Simulation summary

Compound & Space group & Case & Theory & Remark & Result \\
\hline
the gas-phase dissociation InF(OH) → In(OH) + F & - & - & ωB97M-V//ωB97X-D3(BJ) & not checked against measurements & bond dissociation energy at 0 K 2.84 eV \\
amorphous Si4O5N2 & - & one He atom, at one cell's bottleneck, in a ring of 6 Si, 3 N and 3 O atoms, centred 2.04 Å from the nearest atom of the undisturbed glass, closest contact He to O 2.27 Å, at the transition state & r2SCAN+rVV10 & a learned potential made the glass & harmonic wavenumber of the guest with the glass held still (highest mode) 500 cm-1; harmonic wavenumber of the guest with the glass held still (2nd highest mode) 250 cm-1 \\
Pd2Si & P-62m & averaged over orientations, single crystal with fully diffuse surfaces & r2SCAN + a Boltzmann size-effect model & not checked against measurements; its bulk resistivity comes from a calculation that missed its lab check; the phonons aren't converged & square-wire resistivity at 295 K (5 nm wide) 60.8 μΩ cm; square-wire resistivity at 295 K (10 nm wide) 41.2 μΩ cm; square-wire resistivity at 295 K (20 nm wide) 31.4 μΩ cm; square-wire resistivity at 295 K (50 nm wide) 25.8 μΩ cm \\
amorphous In2O3 & - & In atom (bonded to 6 O; 2.60 Å from the defect) at interstitial H (charge +1; as a hydroxyl; nearest metals In at 2.5 Å, In at 2.5 Å, In at 2.6 Å, In at 2.7 Å and In at 2.8 Å) & LAK on r2SCAN geometries & such values missed their lab check, which had only other elements; a learned potential made the glass & quadrupole coupling C_Q of ¹¹⁵In -177 MHz \\
gaseous bis(acetylacetonato)nickel (Ni(acac)2) & - & O atom (bonded to C and Ni; one of 4 alike), isolated molecule & r2SCAN+rVV10 & - & bond length O-C 1.27 Å; bond length O-Ni 1.83 Å \\
reaction dmap* → CH3N(CH2)CH2CH(CH3)O* + H* on Ni-terminated δ-Ni2Si(100) (axes b < a < c) & - & dmap: 1-dimethylamino-2-propoxide & rev-vdW-DF2 & - & C-H distance in the transition state (breaking bond) 1.73 Å; magnitude of the transition state's imaginary frequency (rigid slab) 840 cm-1; net Bader charge on the adsorbate in the transition state -0.94 e; zero-point correction to the forward barrier -0.17 eV \\
gas-phase dissociative electron attachment e⁻ + P(NMe2)3 → P(NMe2)2⁻ + NMe2 & - & - & ωB97M-V//ωB97X-D3(BJ) & not checked against measurements & thermochemical threshold energy at 0 K 2.37 eV \\
tetragonal (P42/nmc) Hf0.5Zr0.5O2:La with La at a cation-site fraction of 6.25% and compensating V_O at an O-site fraction of 1.56% & - & clamped to the polar phase's (111) plane at +3% biaxial strain, in its own lowest orientation, one quasi-random Hf15Zr15La2O63 cell & PBEsol & the same calculation in r2SCAN+rVV10 missed its lab check; the tetragonal cell is distorted, and is tetragonal only on average & mean static permittivity (at fixed strain) 34.6; static permittivity normal to the film (at fixed strain, with its fourfold axis at about 55° to the film's normal) 33.0; lowest principal static permittivity (at fixed strain) 25.5; middle principal static permittivity (at fixed strain) 34.8; highest principal static permittivity (at fixed strain) 43.5 \\
the gas-phase dissociative electron attachment e⁻ + Si(OH)(OMe)3 → Si(OMe)3⁻ + OH & - & - & r2SCAN-D4//ωB97X-D3(BJ) & not checked against measurements & thermochemical threshold energy at 0 K 4.40 eV \\
gas-phase reaction Fe(CO)4(NMe3) → Fe(CO)4 + NMe3 & - & - & a collision-limit estimate on PBE0-D3(BJ) & not checked against measurements; a ground state's spin is unsure & log10 of an upper bound on the high-pressure rate constant in s⁻¹ (200 °C) 9.8; log10 of an upper bound on the high-pressure rate constant in s⁻¹ (300 °C) 11.7; log10 of an upper bound on the high-pressure rate constant in s⁻¹ (400 °C) 13.0 \\
clean ruthenium (0001) surface & - & reaction O2 → O* + O* (dissociative adsorption), 1.01 nm² cell & rev-vdW-DF2//r2SCAN+rVV10 & not checked against measurements & adsorption energy before reaction (negative if bound) -2.32 eV; reaction energy (from the separated reactants to the product) -5.20 eV; reaction energy (from the separated reactants to the product, at the best site found) -5.80 eV \\
a free-standing (001) film of 8 cation layers cut from polar orthorhombic (Pca21) Hf0.5Zr0.5O2 & - & polar axis c, Hf and Zr in alternate planes, with 2 H2O taken up on each face and 1 × (H⁺ taken off on the positive face and H⁺ added on the negative face) per 26 Å² cell & r2SCAN+rVV10 & not checked against measurements & mean bond length of O bound to 3 cations (at the polarization's negative face) 2.10 Å; mean Bader charge of O bound to 3 cations (at the polarization's negative face) -1.31 e; mean bond length of O bound to 4 cations (at the polarization's negative face) 2.19 Å; mean Bader charge of O bound to 4 cations (at the polarization's negative face) -1.34 e; mean bond length of OH bound to 1 cation (at the polarization's negative face) 2.14 Å; mean Bader charge of OH bound to 1 cation (at the polarization's negative face) -0.69 e \\
S-substituted PtSi(011) (Si-terminated, one Si → S, site depth 1.9 Å) & - & axes b < a < c & r2SCAN+rVV10 on rescaled rev-vdW-DF2 geometries & the same calculation in rev-vdW-DF2 missed its lab check on pure metals; metastable, as a structure with a displaced host atom lies over 1 eV lower & substitution energy (S taken from gaseous H2S minus H2, Si returned to solid Si) 1.75 eV; segregation energy (from the like site 5.1 Å deep, negative if this site is favored) -0.29 eV \\
the gas-phase dissociative electron attachment e⁻ + RuF3Cl → RuF3⁻ + Cl & - & - & CCSD(T)//ωB97X-D3(BJ) & not checked against measurements; some of this molecule's thresholds have a large triples correction; a ground state's spin is unsure & thermochemical threshold energy at 0 K -0.71 eV \\
crystalline InGaZnO4 (R3m) containing 4.9×10²⁰ cm⁻³ of substitutional Zr on 4% of the Ga positions & - & crystal with Ga and Zn in separate layers, periodic array of neutral dopants, at the undoped r2SCAN lattice, no spin-orbit coupling & TASK on r2SCAN geometries & not checked against measurements & dopant scattering potential for electrons (rms matrix element times cell volume, between states 0.50 Å⁻¹ apart and 0.80 eV from the band edge) 20 eV Å³ \\
fluorinated β-Ga2O3(010) with 11.6 F/nm² & - & reaction Ga* + F* + Sn(acac)2(g) → Ga(acac)* + SnF(acac)(g) at a top Ga atom (originally bonded to 3 F and 2 O), 1.37 nm² cell & rev-vdW-DF2//r2SCAN+rVV10 & not checked against measurements; the surface is metastable, as it has a lower form & reaction energy of the ligand's uptake -1.13 eV \\